Simulation summary

Ru5Ni intermetallic in P-6m2, hexagonal was studied in MACE-MPA-0 (machine-learned potential), where its shear modulus (Hill average) equals 173.0 GPa, its Young's modulus (Hill average) equals 436.2 GPa, its elastic constant C11 equals 588.0 GPa, its elastic constant C12 equals 187.8 GPa, its elastic constant C13 equals 169.1 GPa and its elastic constant C33 equals 514.2 GPa.

Within EAM (force field), TaNiCo4 in F-43m is found to have a shear modulus (Hill average) of 65.27 GPa, a Young's modulus (Hill average) of 174.5 GPa, an elastic constant C11 of 241.8 GPa, an elastic constant C12 of 146.1 GPa, an elastic constant C44 of 80.37 GPa and a highest zone-centre vibration of the computed cell of 467.9 cm⁻¹.